## SnPtS4 (space group P2/m)
rVV10 results
electron band mass: 0.48 m_0

## Ti3MoPb2 (space group Cmmm)
DFT (PBEsol) results
lowest optical phonon frequency at Γ (imaginary shown as negative): 79.00 cm^-1